compound	system	theory	remark	result
GaAs (F-43m) with Si on 3.7% of the As sites (8.1×10²⁰ cm⁻³)	periodic array of neutral dopants, at the undoped r2SCAN lattice, no spin-orbit coupling	HSE06 on r2SCAN geometries	not checked against measurements	p/N_A 1; calculated E_C − E_V of the undoped host 1.318 eV
2H-WSe₂:Ta (P63/mmc, [Ta] = 5.0×10²⁰ cm⁻³, 3.12% of W sites)	bulk layered crystal, periodic array of neutral dopants, at the undoped r2SCAN+rVV10 lattice, no spin-orbit coupling	LAK on r2SCAN+rVV10 geometries	not checked against measurements	p/N_A 1
Ge (Fd-3m) with Tl on 3.12% of the Ge sites (1.4×10²¹ cm⁻³)	periodic array of neutral dopants, at the undoped r2SCAN lattice, no spin-orbit coupling, conduction band edge taken at L	HSE06 on r2SCAN geometries	not checked against measurements	p/N_A 1
4H-SiC:B (P63mc, [B] = 1.3×10²¹ cm⁻³, 2.78% of Si sites)	periodic array of neutral dopants, site beside 4 C (hexagonal), at the undoped r2SCAN lattice, site symmetry 3m, no spin-orbit coupling	HSE06 on r2SCAN geometries	not checked against measurements; another form is close in energy, and other methods may prefer it	p/N_A 1
InP (F-43m) at a substitutional Mg doping level of 3.1×10²⁰ cm⁻³ (In-site dopant fraction x = 1.56%)	periodic array of neutral dopants, at the undoped r2SCAN+rVV10 lattice, no spin-orbit coupling	TASK on r2SCAN geometries	not checked against measurements	p/N_A 1
Si₃Ge (P-4m2) doped with gallium to 7.5×10²⁰ cm⁻³ (2.08% of the silicon sites)	ordered alloy, periodic array of neutral dopants, site beside 2 Si and 2 Ge, at the undoped r2SCAN lattice, site symmetry mm2, no spin-orbit coupling	DFT-r2SCAN	not checked against measurements; another form is close in energy, and other methods may prefer it	p/N_A 1
InP (F-43m) with Be on 3.12% of the In sites (6.1×10²⁰ cm⁻³)	periodic array of neutral dopants, at the undoped r2SCAN+rVV10 lattice, no spin-orbit coupling	DFT-r2SCAN	not checked against measurements	p/N_A 1